Simulation summary

At the DFT-PBEsol level, LaCa2PO6 (P21/c) shows a calculated lowest direct bandgap of 3.974 eV.